DFT results

crystal	space group	theory	bulk modulus [GPa]
NiCo3	R-3m	PBEsol	241